DFT results

dielectric-dependent r2SCAN hybrid on r2SCAN geometries predicts that N_Si at the 90° Shockley partial in Si (Fd3̄m) (Burgers vector 1/6⟨112⟩, line along ⟨110⟩, glide plane (111), core structure: glide set, with the double-period reconstruction, one defect per 15.4 Å of line) (remark: the same calculation in r2SCAN missed its lab check) has an Eb to the dislocation (q = 0, Eb > 0 attractive) of 1.27 eV.